Computed values

monoclinic ZnMg$_2$ (space group C2/m) by PBEsol → shortest interatomic contact 2.621 angstrom
Al2BAs3 (space group P3m1), Ge substituting for B (site 2 of 2), 1 in 6 by PBE+D3 (remark: doubtful: it includes the strain energy of another functional's geometry) → energy of substitution -1.3 eV
(110)-oriented tetragonal AlCoRhTi surface (space group P4mm), 8.5 Å thin film by PET-OMAD-S (machine-learned potential) → surface formation energy 1.8 J/m²
cubic Zn$_3$MgO$_4$ (space group Pm$\bar{3}$m) by r2SCAN → ΔE$_f$ -1.9 eV/atom